Calculated properties

Q: What does WC give for the (11-20) surface of rhombohedral ordered AlAs0.5Sb0.5 (space group R3m) (14.6 Å slab)?
A: The EA is 4.42 eV.

Task: estimate the TPSS result for orthorhombic CaMgO8Ti4 (space group Amm2) (remark: doubtful: it includes the strain energy of another functional's geometry).
Answer: energy of mixing ΔE_mix (reference states: CaTi2O4 and MgTi2O4, both in space group Cmcm) 10.32 meV atom⁻¹

Task: estimate the MACE-MPA-0 (machine-learned potential) result for the (001) surface of monoclinic GaLuO3 (space group C2/m) (6.0 Å slab).
Answer: surface energy 1.31 J m-2

Q: What does DFT-LDA give for the (11-20) surface of trigonal CoFe3NiPt (space group P3m1) (6.0 Å slab)?
A: The calculated band gap is 0.00 eV.

Q: What does GGA-PBEsol give for a neutral vacancy on the Ge sublattice (V_Ge) in tetragonal Ge2Hf3 (space group P4/mbm) (30-atom simulation cell, Hf-rich chemical potentials)?
A: The formation energy is 1.54 eV.

Q: What does GGA-PBEsol give for Mg3HgF8 (space group P2/m)?
A: The volume is 12.2 Å³/atom.

Q: What does GGA-PBEsol give for the (110) surface of GaAlN2 (space group P4/mmm) (8.3 Å film)?
A: The EA is 3.42 eV.

Q: What does vdW-DF-cx give for orthorhombic C2HfSi (space group Cmc21) ((10-10) biaxial strain ε_∥ = +1.5%, ordered-cell indexing)?
A: The calculated max. energy gap near E_F is 0.961 eV and the calculated E_LUMO − E_HOMO is 0.961 eV.

Task: estimate the GGA-PBEsol result for a neutral vacancy on the O sublattice (V_O) (site 1 of 6) in orthorhombic ordered Hf0.25Zr0.75O2 (space group Pmm2) (simulation box of 24 atoms).
Answer: largest displacement magnitude among host-lattice atoms 0.190 Å

Q: What does r2SCAN meta-GGA give for orthorhombic ordered Hf0.25Zr0.75N (space group Pmmm)?
A: The DOS within ~0.4 eV of E_F is 0.304 states/eV per atom.

Task: estimate the MS2 result for cubic Co4CuNiS8 (space group F-43m) (remark: doubtful: it includes the strain energy of another functional's geometry).
Answer: ΔH_f -0.57 eV per atom

Q: What does GGA-PBEsol give for the (100) surface of tetragonal Ge3LaRh (space group I4mm) (4.4 Å slab)?
A: The surface energy is 1.17 J m-2.

Q: What does HSE06@PBE give for a sheet of SnPtS4 (space group P2/m) (2 layers)?
A: The calculated E_g (direct) is 2.193 eV.

Task: estimate the r²SCAN+rVV10 result for hexagonal STi (space group P-6m2).
Answer: calculated band gap 0.00 eV

Q: What does HSE06@PBE give for a two-dimensional (2D) nanosheet of rhombohedral HfS6Sn2 (space group R-3) (2L)?
A: The ionization energy is 7.44 eV.

Q: What does GGA-PBE give for Se17Cl (space group C2)?
A: The unit-cell parameter a is 7.828 Å, the unit-cell edge length b is 13.39 Å and the c-axis lattice parameter is 10.30 Å.

Task: estimate the PET-MAD-S 1.6+D3(BJ) (machine-learned potential) result for triclinic AlAsGa3In2P5 (space group P1).
Answer: volume 22.1 Å³/atom

Q: What does GGA-PBEsol give for a neutral Au antisite on the Cr site (Au_Cr) in cubic Au7Cr (space group Fm-3m) (simulation box of 32 atoms)?
A: The mean radial displacement of the defect's first coordination shell (positive outward) is 0.032 Å and the largest displacement magnitude among host-lattice atoms is 0.032 Å.

Q: What does PET-OMat-S (machine-learned potential) give for the (010) surface of monoclinic Al2NiZnZr2 (space group C2/m) (3.8 Å slab)?
A: The surface energy is 1.63 J m-2.

Q: What does GGA-PBEsol give for BaSeO3 (space group P21/m)?
A: The volume is 17.0 Å³/atom.

Q: What does GGA-PBE give for a neutral vacancy on the As sublattice (V_As) in AsGa (32-atom simulation cell, As-rich chemical potentials)?
A: The formation energy is 3.23 eV.

Q: What does r2SCAN meta-GGA give for a neutral Ni interstitial in NiMoP2 (space group P63/mmc) (32-atom cell, from the pure elements) (remark: doubtful: it includes the strain energy of another functional's geometry)?
A: The formation energy is 1.25 eV.

Q: What does PBE+D3(BJ) give for monoclinic S6Sn2Ti (space group C2/m)?
A: The ΔH_f is -0.76 eV per atom.

Q: What does r2SCAN meta-GGA give for a neutral vacancy on the Se sublattice (V_Se) in trigonal GeSSe (space group P-3m1) (54-atom cell, chemical potentials of the pure elements) (remark: doubtful: it includes the strain energy of another functional's geometry)?
A: The formation energy is 0.40 eV.

Task: estimate the GGA-PBEsol result for substitutional Ni on the Cu site (Ni_Cu) in rhombohedral CrCuS2 (space group R3m) (1 out of 7).
Answer: substitutional energy 0.04 eV

Task: estimate the GGA-PBE result for the (010) surface of ZrGeO4 (space group Cmmm) (6.7 Å film).
Answer: ionization energy 7.38 eV

Q: What does GGA-PBEsol give for Ge4TeSe3 (space group R3m) (remark: doubtful: it includes the strain energy of another functional's geometry)?
A: The ΔH_f is -0.17 eV per atom.

Task: estimate the GGA-PBE result for substitutional Sb on the Sn site (Sb_Sn) (site 2 of 2) in monoclinic Bi2Se7Sn4 (space group C2/m) (with 12.5% antimony).
Answer: unit-cell parameter a 13.62 Å, unit-cell edge length b 6.048 Å, c-axis lattice parameter 9.546 Å, average distance from the impurity site to the 6 nearest atoms 2.992 Å and volumetric strain based on volume per atom 0.825 %

Task: estimate the LAK result for hexagonal CaMg2O12S3 (space group P63/m).
Answer: m_e* 0.66 m₀

Q: What does HSE06@PBE give for monoclinic Ga2In2SSeTe2 (space group Cm)?
A: The calculated band gap is 0.83 eV.

Task: estimate the SCAN result for N substituting for O in H2NiO2 (space group P-3m1) (under +0.75% of biaxial strain in the (0001) plane, 16.7% N).
Answer: calculated E_LUMO − E_HOMO 0.000 eV

Q: What does GGA-PBE give for the (100) surface of B19 MoIr (space group Pmma) (11.1 Å film)?
A: The vacuum work function is 4.79 eV.